Task: estimate the r2SCAN+rVV10 result for the point defect Au_{Sn} in ilmenite-type zinc metastannate (space group R-3, rhombohedral) (1 in 8).
Answer: net magnetic moment of the simulation cell (spin only) 1 Bohr magnetons and largest local magnetic moment (spin contribution) 0.356 Bohr magnetons

Q: What does r2SCAN meta-GGA give for the point defect H_{i} (q = 0) in ZrIn6 (space group Fm-3m, cubic) (28-atom cell, In-rich)?
A: The defect formation enthalpy ΔHf is 0.62 eV.

Q: What does HSE06 hybrid DFT give for a CaVAs2O8(100) slab (space group C2/m, monoclinic) (4.0 Å film)?
A: The calculated VBM–CBM gap is 0.35 eV.

Task: estimate the HSE12 result for a 2D sheet of HBiSe2O6 (space group Cmc21, orthorhombic) (2 layers).
Answer: calculated VBM–CBM gap 4.61 eV

Task: estimate the HSE06+D3(BJ) result for the point defect O_{i} (q = 0) in InGaSSe (space group C2/m, monoclinic) (24-atom cell, from the pure elements) (remark: doubtful: it includes the strain energy of another functional's geometry).
Answer: defect formation enthalpy ΔHf -1.08 eV

Task: estimate the HSE12 result for a sheet of MgV2Cl6 (space group C2/m) (1 layer) (remark: not the ground state).
Answer: ionisation energy 6.93 eV

Task: estimate the optB88-vdW result for LaPtInGa2 (space group P4/nmm) (remark: doubtful: it includes the strain energy of another functional's geometry).
Answer: formation energy from the elements -0.75 eV per atom

Q: What does DFT (PBEsol) give for TaW2B6 (space group R-3m, rhombohedral)?
A: The formation energy from the elements is -0.33 eV per atom.

Task: estimate the r2SCAN meta-GGA result for the point defect H_{i} (q = 0) in vanadium monosulfide (VS) (space group P-6m2, hexagonal) (36-atom cell).
Answer: max. displacement of host atoms 0.049 angstrom

Q: What does rev-vdW-DF2 give for the (11-20) surface of Ta3W2Mo (space group P3m1) (6.8 Å film)?
A: The work function Φ is 5.07 eV.

Task: estimate the HSE06 hybrid DFT result for an YRhAl4Ge2(11-20) slab (space group R-3m, rhombohedral) (8.2 Å film).
Answer: calculated VBM–CBM gap 0.00 eV

Q: What does DFT (PBEsol) give for PtNiSi2 (space group P21/m, monoclinic)?
A: The formation energy from the elements is -0.67 eV per atom.